First-principles data

Q: What does HSE06 give for the (100) CaSi2Zn2 surface (space group I4/mmm) (slab thickness = 4.2 Å)?
A: The work function φ is 3.51 eV.